Q: What does TM give for Sc6TeO12 [R-3] (remark: doubtful: it includes the strain energy of another functional's geometry)?
A: The ΔE_f is -3.18 eV per atom.